orthorhombic MnPd2O3 [Ama2, no. 40]
functional: r2SCAN meta-GGA
magnetic moment: 0.00 μB/atom

monoclinic Ca2TiReO6 [P21/c, no. 14]
functional: HSE06 hybrid DFT
volume: 11.4 Å³/atom

trigonal Cs3Zn4Sb5O18 [P321, no. 150], compare: mixture
functional: DFT-LDA
volume in LDA: 16.80 Å³ per atom
formation energy in LDA: -1.745 eV per atom

hexagonal La3TiSb5 [P63/mcm, no. 193]
functional: DFT (PBE)
volume: 28.0 Å³/atom

monoclinic Cu2Zn2Al4Te9 [C2, no. 5]
functional: HSE06 hybrid DFT
calculated band gap: 2.23 eV

monticellite (CaMgSiO4) [Pnma]
functional: DD-r²SCANH
excess of the least direct gap over the band gap by DD-r2SCANH: 0.00 eV

SrAu2Ge2 [I4/mmm]
functional: r2SCAN meta-GGA
density: 9.39 g/cm³
energy above competing phases: 67 meV/atom
cohesive energy: 3.73 eV/atom
states at Fermi level: 0.44 per eV per atom
expt.: density 9.89 g/cm³ (ThCr2Si2 type, X-ray density, X-ray diffraction)

Sr2PbO4-type manganese(II) orthogermanate
functional: r²SCAN+U+rVV10
formation energy: -2.00 eV/atom